Calculated properties

At the DFT (PBEsol) level, CrRhPtPd (space group P4mm) shows an a-axis length of 2.681 Å and a unit-cell parameter c of 7.606 Å.

According to DFT (PBEsol), Y2Pt6Si (space group C2/m) has a cell volume per atom of 17.3 Å³ per atom.

At the vdW-DF-cx level, Zr2ZnN(11-20) surface (space group R-3m) (4.9 Å thick layer) shows a calculated VBM–CBM gap of 0.00 eV.

At the PET-OMat-S (machine-learned potential) level, a neutral vacant W site (site 1 of 2) in TaW2MoSe8 (space group Cm) (supercell size: 24 atoms, reference: pure elements) (remark: doubtful: it includes the strain energy of another functional's geometry) shows a formation enthalpy of 4.49 eV.